- VZrBr6 (#162): r2SCAN+D3(BJ) maximum zone-centre vibrational frequency of the computational cell 278.5 cm⁻¹, maximum spin magnetic moment on a single atom 2.512 Bohr magnetons
- CaSrBa2O8 (#71): SevenNet-0 (machine-learned potential) maximum zone-centre vibrational frequency of the computational cell 905.1 cm⁻¹
- MgMn2O3 (Immm), on the lattice of MgCu2O3: MACE-MPA-0 (machine-learned potential) maximum zone-centre vibrational frequency of the computational cell 574.8 cm⁻¹
- Au3Li3HF5 (#8): hybrid DFT (HSE06) maximum zone-centre vibrational frequency of the computational cell 2253 cm⁻¹
- BiSb3Te6 (#8): rVV10 maximum zone-centre vibrational frequency of the computational cell 154.4 cm⁻¹, alloy formation enthalpy from the P-3m1 parent compounds Sb2Te3 and Bi2Te3 0.996 meV atom⁻¹
- zinc-blende magnesium selenide (#216): DFT-PBEsol maximum zone-centre vibrational frequency of the computational cell 270.7 cm⁻¹
- Ga3InPSb2As (#25): DFT (r2SCAN) maximum zone-centre vibrational frequency of the computational cell 310.3 cm⁻¹, alloy formation enthalpy from the Pmm2 parent compounds InGa3PAs3 and InGa3PSb3 34.90 meV atom⁻¹
- PbCs2ClI2Br3 (#42): hybrid DFT (HSE06) maximum zone-centre vibrational frequency of the computational cell 226.7 cm⁻¹
- RhLi3O4 (#65), under biaxial strain of +1% in the (010) plane: PET-OMat-S (machine-learned potential) maximum zone-centre vibrational frequency of the computational cell 627.8 cm⁻¹, strain energy per atom 0.882 meV atom⁻¹, half-trace of the in-plane stress tensor (compression negative) 1.537 GPa
- CuCo3 (#71): MACE-MPA-0 (machine-learned potential) maximum zone-centre vibrational frequency of the computational cell 234.5 cm⁻¹
- KYSe2 (C2/m): DFT-PBEsol (remark: doubtful: it relaxed to a cell whose proportions differ from the given one's by over 8%) maximum zone-centre vibrational frequency of the computational cell 218.7 cm⁻¹
- Zn2AsI (#122): DFT (r2SCAN) maximum zone-centre vibrational frequency of the computational cell 295.2 cm⁻¹
- WMoO6 (#28): HISS maximum zone-centre vibrational frequency of the computational cell 1105 cm⁻¹
- PtNi2CrN (#123): PET-OMat-S (machine-learned potential) maximum zone-centre vibrational frequency of the computational cell 649.8 cm⁻¹
- Sn4S3Se (#47): WC maximum zone-centre vibrational frequency of the computational cell 211.8 cm⁻¹
- Y2MgO4 (#227): r2SCAN+D3(BJ) maximum zone-centre vibrational frequency of the computational cell 561.5 cm⁻¹